Computed values

Crystal & Case & Functional & Theoretical E_g (direct) [eV] \\
\hline
RbNaMgO2 & film with its surfaces parallel to the (001) planes, thickness ≈ 9 Å, indices referred to the ordered cell, K substituted for the outermost Rb & HSEsol+SOC & 3.064 \\